r²SCAN run on Pd12Mo (Im-3, no. 204), neutral Pd monovacancy (VPd), simulation box of 26 atoms finished: average outward breathing displacement of the defect's nearest neighbours = -0.043 Å, maximum displacement of a host atom from its unrelaxed position = 0.121 Å
B1WC run on V4GaIn3O16 (C2, no. 5) finished: calculated bandgap energy = 3.02 eV
HSE12s+SOC run on WMoGe2Si2 (P4/mmm), (110) surface, 9.2 Å film finished: calculated bandgap energy = 0.00 eV
HSE06 run on Sr4BiTe2Br (I4/mmm) finished: calculated bandgap energy = 1.65 eV
LDA run on Li2Tl (Cmcm), Ag substituting for Tl, 1 in 12 finished: DOS within ~0.4 eV of E_F = 0.302 states/eV per atom
rev-vdW-DF2 run on ZrHf4S8Te2 (P3m1, no. 156), neutral Te monovacancy (VTe) (next to 3 Zr), 45-atom cell, chemical potentials of the pure elements (remark: doubtful: it includes the strain energy of another functional's geometry) finished: energy of formation = 2.22 eV
LDA run on Al2In2CaSrTe4Se4 (P2, no. 3) (remark: doubtful: it includes the strain energy of another functional's geometry) finished: mixing energy relative to SrCaIn2Al2Te8 and SrCaIn2Al2Se8 in the P422 structure = 19.59 meV atom⁻¹
GGA-PBEsol run on Mn6Co5Ge (Cmmm) finished: magnetic moment per atom = 2.05 μB per atom
HSE06 run on Sn6Au2Mn (Immm, no. 71), (001)-oriented surface, t_film = 14.3 Å (remark: doubtful) finished: E_vac − E_F = 4.38 eV
r²SCAN run on TaRhNiZn (I-4m2), W substituting for Ta, 1 in 8 (remark: doubtful: the average over energy may be far from the value at the Fermi level itself, and can even change the other way) finished: DOS within ~0.4 eV of E_F = 0.541 states/eV per atom
SCAN+rVV10 run on Ir6YGe3Si (P-6m2, no. 187), neutral Ge monovacancy (VGe), simulation box of 33 atoms finished: DOS within ~0.4 eV of E_F = 0.407 states/eV per atom
v2-sregTM run on epsilon-Ti2N, substitutional Cd on the Ti site (CdTi), 1-in-16 replacement finished: DOS within ~0.4 eV of E_F = 0.558 states/eV per atom
HSE06 run on HfAl6MgN8 (C2/m, no. 12), substitutional Ga on the Al site (GaAl) (site 1 of 3), 1-in-12 replacement finished: calculated largest E_g near the Fermi energy = 2.459 eV, calculated electronic gap between occupied and empty levels = 2.459 eV
HSE06 run on Ag5In2Sn (Pmmm), neutral Ag vacancy (site 3 of 4), 32-atom cell (remark: doubtful: the k-mesh, or the interpolation on it, may be too coarse) finished: DOS within ~0.4 eV of E_F = 0.286 states/eV per atom
GGA-PBEsol run on Fe3Y2Si (P63/mmc, no. 194) finished: DOS within ~0.4 eV of E_F = 0.875 states/eV per atom, DOS spin polarization near E_F = -20.58 %, Hill shear modulus = 65.28 GPa, Hill-averaged Young's modulus = 167.3 GPa, elastic stiffness constant C11 = 237.3 GPa, elastic stiffness constant C12 = 88.12 GPa
LAK run on PtPdNi2Si2 (P4mm), neutral Ni-on-Pt antisite, 24-atom cell, from the pure elements (remark: doubtful: it includes the strain energy of another functional's geometry) finished: energy of formation = 0.75 eV
r²SCAN run on Ru6CaP4 (P-6m2, no. 187), substitutional S on the P site (SP) (9-fold site), 1-in-12 replacement finished: DOS within ~0.4 eV of E_F = 0.500 states/eV per atom
GGA-PBEsol run on Ag2Pd4La (I4/mmm, no. 139), substitutional In on the Ag site (InAg), 1-in-8 replacement finished: substitution energy E_sub = -1.22 eV
GGA-PBEsol run on AuRb5O2Po (P4/mmm, no. 123), neutral Rb-on-Au antisite (RbAu), 36-atom cell, chemical potentials of the pure elements finished: energy of formation = 1.57 eV
r²SCAN run on Ti3Pd4Ag (Pmma), Au substituting for Pd (site 2 of 2), 1 in 16 finished: DOS within ~0.4 eV of E_F = 0.704 states/eV per atom, DOS spin polarization near E_F = 18.21 %, net magnetic moment of the simulation cell (spin only) = 7.516 μ_B, largest local spin magnetic moment μ_spin = 0.780 μ_B
MACE-MPA-0 (machine-learned potential) run on Bi2CdSr2 (Cmc21, no. 36) finished: Hill shear modulus = 12.69 GPa, Hill-averaged Young's modulus = 32.27 GPa, highest phonon frequency at q = 0 for the cell used in the calculation = 127.7 1/cm, ν_VRH = 0.271, speed of sound (longitudinal, polycrystalline) = 2.468 km/s, transverse elastic wave velocity in the polycrystal = 1.383 km/s
r²SCAN run on Ni3Ru5 (P3m1, no. 156) finished: DOS within ~0.4 eV of E_F = 1.154 states/eV per atom
r²SCAN+SOC run on IrRu5 (P-62m, no. 189), (10-10)-oriented surface, t_film = 16.2 Å finished: surface energy σ = 3.68 J/m^2
r²SCAN run on Hf2MoPt (P4/mmm), neutral Pt-on-Hf antisite, 32-atom cell finished: DOS within ~0.4 eV of E_F = 0.670 states/eV per atom